{"compound": "lanthanum tungsten nitride La2WN3", "space_group": "C2/m", "method": "DFT-r2SCAN", "formation enthalpy [eV atom⁻¹]": -1.30}
{"compound": "La7ScInAl7O24", "space_group": "Cm", "system": "no spin", "method": "r2SCANh", "formation enthalpy [eV atom⁻¹]": -3.48}
{"compound": "In5As3Se3", "space_group": "Cm", "method": "HSEsol", "formation enthalpy [eV atom⁻¹]": -0.46}
{"compound": "hafnium tantalum nitride Hf3TaN2", "space_group": "P21/m", "method": "DFT-r2SCAN", "formation enthalpy [eV atom⁻¹]": -1.27}
{"compound": "TiWSi", "space_group": "P-62m", "method": "DFT-r2SCAN", "formation enthalpy [eV atom⁻¹]": -0.49}
{"compound": "chalcopyrite Ga0.5Al0.5As", "method": "DFT-r2SCAN", "formation enthalpy [eV atom⁻¹]": -0.54}
{"compound": "orthorhombic TbCoO3", "method": "r2SCAN+rVV10", "formation enthalpy [eV atom⁻¹]": -2.70}
{"compound": "Ga2SiSe", "space_group": "I-42d", "method": "HSE06+D3", "formation enthalpy [eV atom⁻¹]": -0.28}
{"compound": "samarium titanium oxide Sm2Ti2O7", "space_group": "Fd-3m", "method": "DFT-r2SCAN", "formation enthalpy [eV atom⁻¹]": -3.60}
{"compound": "intermetallic Ti6Co7", "space_group": "R-3m", "method": "DFT-r2SCAN", "formation enthalpy [eV atom⁻¹]": -0.23}
{"compound": "Cu(IO3)2", "space_group": "P21", "experiment": "Cu(IO3)2 (monoclinic): formation enthalpy -411 kJ/mol", "method": "r2SCAN+U+rVV10", "formation enthalpy [eV atom⁻¹]": -0.49}
{"compound": "chalcopyrite BeSnP2", "method": "DFT-r2SCAN", "formation enthalpy [eV atom⁻¹]": -0.30}